According to HSE06, tin on the zinc site in ZnMgSe₂ [P-4m2, no. 115] (atomically ordered alloy, each species in equilibrium with its pure elemental phase) (remark: not checked against measurements) has a ΔH_f (E_F = E_VBM + E_g/2) of 2.06 eV, a stable charge state q at midgap E_F of 1 e, a formation energy at the VBM for charge state +2 of -0.74 eV, a formation energy at the VBM for charge state +1 of 0.59 eV and a formation energy at the VBM for charge state 0 of 2.22 eV.

According to HSE06, the cobalt interstitial in stibnite Sb₂S₃ [Pnma, no. 62] (chemical potentials referenced to the elemental phases) (remark: a lower state may be missing; a hybrid suits this metal reservoir poorly; not checked against measurements) has a ΔH_f (E_F = E_VBM + E_g/2) of -0.49 eV, a stable charge state q at midgap E_F of 2 e, a formation energy at the VBM for charge state +2 of -2.33 eV and a formation energy at the VBM for charge state 0 of -0.03 eV.

According to r²SCAN with HSE06 band edges, strontium on the zinc site in Zn₇MgSe₈ [F-43m, no. 216] (at the 4b lattice site of an ordered alloy, with 4 selenium neighbours averaging 2.47 Å from the site, atoms exchanged with the pure elemental phases) (remark: not converged with the cell's size; not checked against measurements) has a ΔH_f (E_F = E_VBM + E_g/2) of -1.42 eV and a stable charge state q at midgap E_F of 0.00 e.

At the HSE06 level, erbium on the tungsten site in 2H-WS₂ [P6₃/mmc, no. 194] (chemical potentials referenced to the elemental phases) (remark: a hybrid suits this metal reservoir poorly; the guest's 4f shell is frozen; not checked against measurements) shows a ΔH_f (E_F = E_VBM + E_g/2) of 0.19 eV.

According to rev-vdW-DF2 with HSE06 band edges, gadolinium on the tin site in inverse spinel SnZn₂O₄ [P4₁22, no. 91] (chemical potentials referenced to the elemental phases) (remark: the guest's 4f shell is frozen; not checked against measurements) has a ΔH_f (E_F = E_VBM + E_g/2) of -1.98 eV and a stable charge state q at midgap E_F of -1 e.

At the HSE06 level, interstitial Zn in MgAl2O4 spinel [Fd-3m] (with the pure elements as reservoirs) (remark: a lower state may be missing; not checked against measurements) shows a ΔH_f (E_F = E_VBM + E_g/2) of 3.91 eV, a stable charge state q at midgap E_F of 2 e, a formation energy at the VBM for charge state +2 of -3.27 eV, a formation energy at the VBM for charge state 0 of 8.89 eV and a formation energy at the VBM for charge state -2 of 22.80 eV.

According to HSE06, niobium on the gallium site in AlGa₇As₈ [F-43m, no. 216] (chemically ordered alloy, 4a site, 4 As neighbors, mean bond length 2.46 Å, elemental reservoirs) (remark: a hybrid suits this metal reservoir poorly; not checked against measurements) has a ΔH_f (E_F = E_VBM + E_g/2) of 1.74 eV, a stable charge state q at midgap E_F of 0.00 e, a formation energy at the VBM for charge state +1 of 1.41 eV and a formation energy at the VBM for charge state 0 of 1.74 eV.

At the rev-vdW-DF2 with HSE06 band edges level, Bi on Y's site in YAl3N4 [Cm] (an ordered alloy, with the pure elements as reservoirs) (remark: not checked against measurements) shows a ΔH_f (E_F = E_VBM + E_g/2) of 5.29 eV and a stable charge state q at midgap E_F of 1 e.

At the r²SCAN+rVV10 with HSE06 band edges level, the manganese interstitial in In₄AsP₃ [P-43m, no. 215] (atomically ordered alloy, each species in equilibrium with its pure elemental phase) (remark: a lower state may be missing; not checked against measurements) shows a ΔH_f (E_F = E_VBM + E_g/2) of 0.42 eV and a stable charge state q at midgap E_F of 2 e.

According to HSE06, bismuth on the gallium site in GaSb (chemical potentials referenced to the elemental phases) (remark: an unsure finite-size correction; not checked against measurements) has a ΔH_f (E_F = E_VBM + E_g/2) of 2.11 eV, a stable charge state q at midgap E_F of 1 e, a formation energy at the VBM for charge state +2 of 1.59 eV, a formation energy at the VBM for charge state +1 of 1.67 eV and a formation energy at the VBM for charge state 0 of 2.17 eV.

At the HSE06 level, Mn on B's site in BN [F-43m] (with the pure elements as reservoirs) (remark: a hybrid suits this metal reservoir poorly; not checked against measurements) shows a ΔH_f (E_F = E_VBM + E_g/2) of 6.59 eV, a stable charge state q at midgap E_F of -1 e, a formation energy at the VBM for charge state +2 of 4.52 eV, a formation energy at the VBM for charge state +1 of 4.85 eV, a formation energy at the VBM for charge state 0 of 6.60 eV and a formation energy at the VBM for charge state -1 of 9.48 eV.

According to r²SCAN with HSE06 band edges, cadmium on the zinc site in ZnSe (chemical potentials referenced to the elemental phases) (remark: not checked against measurements) has a ΔH_f (E_F = E_VBM + E_g/2) of 0.31 eV and a stable charge state q at midgap E_F of 0.00 e.

According to r²SCAN+rVV10 with HSE06 band edges, I on Se's site in monoclinic As2Se3 [P21/c] (on the 4e site with 2 As neighbours at a mean 2.43 Å, with the pure elements as reservoirs) (remark: not checked against measurements) has a ΔH_f (E_F = E_VBM + E_g/2) of 0.85 eV and a stable charge state q at midgap E_F of 1 e.

At the r²SCAN with HSE06 band edges level, barium on the silicon site in hafnon (HfSiO₄) (chemical potentials referenced to the elemental phases) (remark: not converged with the cell's size; not checked against measurements) shows a ΔH_f (E_F = E_VBM + E_g/2) of 8.71 eV and a stable charge state q at midgap E_F of -2 e.

According to r²SCAN+rVV10 with HSE06 band edges, the molybdenum interstitial in Ge₄Se₃S [P-1, no. 2] (ordered phase of the alloy, optimal growth conditions for incorporation, Mo chemical potential -1.78 eV relative to its elemental reference) (remark: a lower state may be missing; not checked against measurements) has a ΔH_f (E_F = E_VBM + E_g/2) of 4.08 eV.

According to rev-vdW-DF2 with HSE06 band edges, germanium on the arsenic site in Al₂SbAs [P-4m2, no. 115] (atomically ordered alloy, each species in equilibrium with its pure elemental phase) (remark: not checked against measurements) has a ΔH_f (E_F = E_VBM + E_g/2) of 1.34 eV and a stable charge state q at midgap E_F of -1 e.